Calculated properties

Within optB88-vdW, an antimony substitutional on tellurium in S3Sn2Te [P3m1] (1 in 4) is found to have a near-Fermi-level density of states (DOS, window half-width ≈ 0.4 eV) of 0.293 states/eV per atom.

A (11-20)-oriented surface of LiSbTe2 [P-3m1] (4.3 Å film) was studied in HSE06@PBE, where its calculated bandgap equals 1.44 eV.